HISS run on C on Si's site near the interface of nitrided SiO2 on the polar faces of 4H-SiC, 1.1 Å into the 4H-SiC from interface 2, the C face, (000-1), of 4H-SiC against nitrided SiO2, at a site bonded to 2 C + 2 N (remark: one site in one model; one charge is only metastable; the same calculation in HSE06 missed its lab check) finished: E(-2/-3) − E_V in terms of the 4H-SiC valence band edge = 4.42 eV